Simulation summary

Compound, System, Theory, Excitation energy from the lowest to the next electron configuration found at 1.1 Å [eV], Excitation energy from the lowest to the next electron configuration found at 1.2 Å [eV], Excitation energy from the lowest to the next electron configuration found at 1.3 Å [eV], Excitation energy from the lowest to the next electron configuration found at 1.4 Å [eV], Excitation energy from the lowest to the next electron configuration found at 1.5 Å [eV], Excitation energy from the lowest to the next electron configuration found at 1.6 Å [eV]
two-atom system of uncharged Hf and Tl in free space, lowest electronic state identified, scalar-relativistic r²SCAN, 0.26, 0.48, 0.51, 0.36, 0.12, 0.02